We ran PBEsol on F substituting for O (next to 1 Si and 2 Ti) in TiSiO4 (Cmmm) (25% F) (remark: doubtful) and found that its net magnetic moment of the simulation cell (spin only) is 0.400 μ_B and its largest atomic spin magnetic moment is 0.234 μ_B. When HfZrN2 (P-6m2) is calculated with PET-OMat-S (machine-learned potential), the lowest zone-center optical phonon frequency (negative if imaginary) is 144.5 cm-1. When a (110) surface slab of SnSe (about 11 Å thick, with Te for the outermost Se) is calculated with PW91 (remark: doubtful: the k-mesh, or the interpolation on it, may be too coarse), the work function is 4.29 eV. We ran vdW-DF-cx on a sheet of MoReS4 (Cm) (2 layers) and found that its DOS within ~0.2 eV of E_F is 0.460 states/eV per atom. We ran LDA on Cu3VSeS3 (R3m) and found that its formation energy per atom is -0.64 eV per atom. When Mg3ZnSn2O8 (R-3m) is calculated with rigid-ion Morse (force field), the bulk modulus is 151 GPa. When Zn4CdSSe2Te2 (Cm) is calculated with PBE, the average distance d_avg from Zn to the 4 nearest atoms is 2.560 angstrom and the average distance d_avg from Cd to the 4 nearest atoms is 2.659 angstrom. When an atomically thin sheet of monoclinic InSe (C2/m) (1 layer) is calculated with r2SCAN+D3(BJ), the ionization potential is 5.66 eV. When a (110) slab of TiN (9.0 Å film) is calculated with MS2, the DOS within ~0.2 eV of E_F is 0.378 states/eV per atom. We ran HSE06 on an atomically thin sheet of Bi2Te2Se (R-3m) (3 layers) and found that its ionization potential is 5.22 eV. We ran LDA on a neutral vacancy on the N sublattice (site 2 of 2) in MoN (P31c) (48-atom cell) and found that its DOS within ~0.4 eV of E_F is 0.417 states/eV per atom. When Hf2Ti5N7 (P-1) is calculated with r2SCAN+SOC, the DOS within ~0.4 eV of E_F is 0.384 states/eV per atom. We ran PET-OMat-S (machine-learned potential) on Ca substituting for Y in LaYS3 (P3m1) (1 in 6) and found that its energy of substitution is 1.39 eV. When the (11-20) surface of NaSn2As2 (R-3m) (6.1 Å film) is calculated with PBEsol (remark: doubtful: it includes the strain energy of another functional's geometry), the γ_surf is 0.65 J/m2. When Mo3ReS8 (Pmm2) is calculated with LDA, the DOS within ~0.4 eV of E_F is 0.280 states/eV per atom. When a neutral vacancy on the Pb sublattice (next to 6 Te) in Pb3MgSe2Te2 (R-3m) (32-atom cell) is calculated with PBEsol0, the theoretical largest eigenvalue gap in the neighborhood of the Fermi level is 0.889 eV and the theoretical energy of the lowest unoccupied state relative to the highest occupied state is 0.482 eV.